r2SCAN predicts that Sr2HfO4 in Pbam, orthorhombic has a lattice parameter a of 6.047 Å, a b of 10.25 Å, a unit cell dimension c of 3.352 Å, a crystallographic density Dx of 6.677 g/cm^3 and a mean distance to the closest neighbouring atom of 2.209 Å. r2SCAN predicts that ZrO2 in Pnma, orthorhombic has a lattice parameter a of 10.59 Å, a b of 3.490 Å, a unit cell dimension c of 3.837 Å, a crystallographic density Dx of 5.769 g/cm^3 and a mean distance to the closest neighbouring atom of 2.070 Å. In experiments on ZrO2 (baddeleyite, P21/c), the density is 5.89 g/cm³. PBEsol gives SnSiGe2 in R3m (-3% biaxial strain in the (0001) plane) a lattice parameter a of 3.991 Å, a unit cell dimension c of 20.56 Å, a crystallographic density Dx of 5.129 g/cm^3, a mean distance to the closest neighbouring atom of 2.431 Å, a shortest Sn–X distance (X in the first shell) of 2.543 Å and a maximum distance from Sn to its first-shell neighbors of 2.639 Å. r2SCAN gives Ga4PSb3 in Cm (-0.8% biaxial strain in the (001) plane) a lattice parameter a of 15.53 Å, a b of 4.170 Å, a unit cell dimension c of 7.293 Å, a crystallographic density Dx of 5.337 g/cm^3, a mean distance to the closest neighbouring atom of 2.508 Å and a shortest Ga–X distance (X in the first shell) of 2.413 Å.